Simulation summary

Calculations on an intermediate of the gas-phase ligand exchange AlH(CH3)2 + Al(N(CH3)2)3 → Al(N(CH3)2)(CH3)2 + AlH(N(CH3)2)2 (singlet, with both the reactant and the product bonds) with ωB97X-D3(BJ) yield a Al-H distance (bond that the reaction forms) of 1.73 Å and a Al-H Mayer bond order (bond that the reaction forms) of 0.51.